First-principles data

Task: estimate the r2SCAN with independent particles and HSE06's gap, at 589 nm result for KBiO2 [C2/c] (gap: HSE06, wavelength: 589, thickness: 500).
Answer: n at 589 nm (for ħω < direct Eg) 2.06 and Δn at 589 nm (for hν < direct Eg) 0.193

Q: What does r2SCAN with independent particles and HSE06's gap, at 589 nm give for monoclinic GaAlS3 [Cc] (gap: HSE06, wavelength: 589, thickness: 500)?
A: The n at 589 nm (for ħω < direct Eg) is 2.32 and the Δn at 589 nm (for hν < direct Eg) is 0.026.

Task: estimate the r2SCAN+U with independent particles and HSE06's gap, at 589 nm result for FeAlO(PO4) [P21/c] (gap: HSE06, wavelength: 589, thickness: 500).
Answer: n at 589 nm (for ħω < direct Eg) 1.63 and Δn at 589 nm (for hν < direct Eg) 0.026

Q: What does r2SCAN+rVV10 with independent particles and G0W0's gap, at 589 nm give for monoclinic K2Se2O7 [C2/c] (gap: G0W0, wavelength: 589, thickness: 500)?
A: The n at 589 nm (for ħω < direct Eg) is 1.61 and the Δn at 589 nm (for hν < direct Eg) is 0.017.

Task: estimate the r2SCAN+U with independent particles and r2SCAN+U's gap, at 589 nm result for O3-NaCrO2 [R-3m] (gap: own, wavelength: 589, thickness: 500).
Answer: n at 589 nm (for ħω < direct Eg) 2.14 and Δn at 589 nm (for hν < direct Eg) 0.222

Q: What does r2SCAN with independent particles and HSE06's gap, at 589 nm give for monoclinic CsTlO [C2/m] (gap: HSE06, wavelength: 589, thickness: 500)?
A: The n at 589 nm (for ħω < direct Eg) is 2.34 and the Δn at 589 nm (for hν < direct Eg) is 0.059.

Q: What does r2SCAN with independent particles and HSE06's gap, at 589 nm give for tetragonal BaCu2O2 [I41/amd] (gap: HSE06, wavelength: 589, thickness: 500)?
A: The n at 589 nm (for ħω < direct Eg) is 2.37 and the Δn at 589 nm (for hν < direct Eg) is 0.048.

Task: estimate the r2SCAN with independent particles and HSE06's gap, at 589 nm result for pyrochlore yttrium dititanate [Fd-3m] (gap: HSE06, wavelength: 589, thickness: 500).
Answer: n at 589 nm (for ħω < direct Eg) 2.25 and Δn at 589 nm (for hν < direct Eg) 0.000

Task: estimate the r2SCAN with independent particles and HSE06's gap, at 589 nm result for spinel zinc indate [Fd-3m] (gap: HSE06, wavelength: 589, thickness: 500).
Answer: n at 589 nm (for ħω < direct Eg) 2.02 and Δn at 589 nm (for hν < direct Eg) 0.000

Task: estimate the r2SCAN with independent particles and HSE06's gap, at 589 nm result for triclinic Sc4Ti3O12 [P-1] (gap: HSE06, wavelength: 589, thickness: 500).
Answer: n at 589 nm (for ħω < direct Eg) 2.25 and Δn at 589 nm (for hν < direct Eg) 0.081

Task: estimate the r2SCAN with independent particles and HSE06's gap, at 589 nm result for rhombohedral Ba3Sc4O9 [R-3] (gap: HSE06, wavelength: 589, thickness: 500).
Answer: n at 589 nm (for ħω < direct Eg) 2.04 and Δn at 589 nm (for hν < direct Eg) 0.062

Task: estimate the r2SCAN with independent particles and HSE06's gap, at 589 nm result for monoclinic LiInSi2O6 [C2/c] (gap: HSE06, wavelength: 589, thickness: 500).
Answer: n at 589 nm (for ħω < direct Eg) 1.68 and Δn at 589 nm (for hν < direct Eg) 0.022

Q: What does r2SCAN with independent particles and HSE06's gap, at 589 nm give for monoclinic ordered Mg0.25Zn0.75O [Cm] (gap: HSE06, wavelength: 589, thickness: 500)?
A: The n at 589 nm (for ħω < direct Eg) is 1.90 and the Δn at 589 nm (for hν < direct Eg) is 0.011.

Q: What does r2SCAN with independent particles and HSE06's gap, at 589 nm give for monoclinic Li23CuNb8O32 [Cm] (gap: HSE06, wavelength: 589, thickness: 500)?
A: The n at 589 nm (for ħω < direct Eg) is 2.02 and the Δn at 589 nm (for hν < direct Eg) is 0.051.

Q: What does r2SCAN with independent particles and HSE06's gap, at 589 nm give for CdBeS2 [Pna21] (gap: HSE06, wavelength: 589, thickness: 500)?
A: The n at 589 nm (for ħω < direct Eg) is 2.38 and the Δn at 589 nm (for hν < direct Eg) is 0.060.

Task: estimate the r2SCAN with independent particles and HSE06's gap, at 589 nm result for tetragonal barium hydride iodide [P4/nmm] (gap: HSE06, wavelength: 589, thickness: 500).
Answer: n at 589 nm (for ħω < direct Eg) 2.10 and Δn at 589 nm (for hν < direct Eg) 0.001

Task: estimate the r2SCAN with independent particles and HSE06's gap, at 589 nm result for monoclinic Na2ZnNb(PO4)3 [Cc] (gap: HSE06, wavelength: 589, thickness: 500).
Answer: n at 589 nm (for ħω < direct Eg) 1.76 and Δn at 589 nm (for hν < direct Eg) 0.016

Q: What does r2SCAN with independent particles and HSE06's gap, at 589 nm give for YVO4 [I41/amd] (gap: HSE06, wavelength: 589, thickness: 500)?
A: The n at 589 nm (for ħω < direct Eg) is 2.08 and the Δn at 589 nm (for hν < direct Eg) is 0.182.

Task: estimate the r2SCAN with independent particles and HSE06's gap, at 589 nm result for 3R-copper indium oxide (gap: HSE06, wavelength: 589, thickness: 500).
Answer: n at 589 nm (for ħω < direct Eg) 2.15 and Δn at 589 nm (for hν < direct Eg) 0.195

Q: What does r2SCAN+U with independent particles and HSE06's gap, at 589 nm give for Ni2SiO4 [Fd-3m] (gap: HSE06, wavelength: 589, thickness: 500)?
A: The n at 589 nm (for ħω < direct Eg) is 1.92 and the Δn at 589 nm (for hν < direct Eg) is 0.005.

Task: estimate the r2SCAN with independent particles and G0W0's gap, at 589 nm result for tetragonal Ba2HfS4 [I4/mmm] (gap: G0W0, wavelength: 589, thickness: 500).
Answer: n at 589 nm (for ħω < direct Eg) 2.55 and Δn at 589 nm (for hν < direct Eg) 0.071

Task: estimate the r2SCAN+U with independent particles and HSE06's gap, at 589 nm result for rhombohedral Co15Sn(CO3)16 [R-3] (gap: HSE06, wavelength: 589, thickness: 500).
Answer: n at 589 nm (for ħω < direct Eg) 1.87 and Δn at 589 nm (for hν < direct Eg) 0.238

Task: estimate the r2SCAN+U with independent particles and HSE06's gap, at 589 nm result for orthorhombic YMoO3 [Pnma] (gap: HSE06, wavelength: 589, thickness: 500).
Answer: n at 589 nm (for ħω < direct Eg) 2.35 and Δn at 589 nm (for hν < direct Eg) 0.105

Q: What does r2SCAN+U with independent particles and HSE06's gap, at 589 nm give for monoclinic Ga4V2O9 [C2/m] (gap: HSE06, wavelength: 589, thickness: 500)?
A: The n at 589 nm (for ħω < direct Eg) is 1.96 and the Δn at 589 nm (for hν < direct Eg) is 0.061.

Task: estimate the r2SCAN+rVV10 with independent particles and HSE06's gap, at 589 nm result for Rb4MgCl6 [R-3c] (gap: HSE06, wavelength: 589, thickness: 500).
Answer: n at 589 nm (for ħω < direct Eg) 1.61 and Δn at 589 nm (for hν < direct Eg) 0.009

Task: estimate the r2SCAN with independent particles and HSE06's gap, at 589 nm result for rhombohedral TlNdSe2 [R-3m] (gap: HSE06, wavelength: 589, thickness: 500) (remark: 4f levels left out).
Answer: n at 589 nm (for ħω < direct Eg) 3.00 and Δn at 589 nm (for hν < direct Eg) 0.038